{"formula": "NdSmBr5", "sg": "P21/m", "xc": "r2SCAN+rVV10", "total magnetic moment without the 4f contribution [μB per formula unit]": 0.00}
{"formula": "TmCrTeO6", "sg": "P-31c", "xc": "r2SCAN+U", "total magnetic moment without the 4f contribution [μB per formula unit]": 0.00}
{"formula": "BaPr2CuO5", "sg": "P4/mbm", "xc": "r2SCAN+U", "total magnetic moment without the 4f contribution [μB per formula unit]": 1, "magnetization μ₀M without 4f moments [T]": 0.087}
{"formula": "HoMn2", "sg": "Fd-3m", "xc": "DFT (r2SCAN)", "total magnetic moment without the 4f contribution [μB per formula unit]": 0.00}
{"formula": "Tm2CoGe2", "sg": "C2/m", "xc": "DFT (r2SCAN)", "total magnetic moment without the 4f contribution [μB per formula unit]": 0.00}
{"formula": "SmTiGe", "sg": "P4/nmm", "xc": "DFT (r2SCAN)", "total magnetic moment without the 4f contribution [μB per formula unit]": 1.46, "magnetization μ₀M without 4f moments [T]": 0.26, "Fermi-level spin polarization in percent (4f moments excluded)": 9}
{"formula": "Dy2CoGe2", "sg": "C2/m", "xc": "DFT (r2SCAN)", "total magnetic moment without the 4f contribution [μB per formula unit]": 0.00}
{"formula": "Tm2Fe3Si5", "sg": "P4/mnc", "xc": "DFT (r2SCAN)", "total magnetic moment without the 4f contribution [μB per formula unit]": 0.00}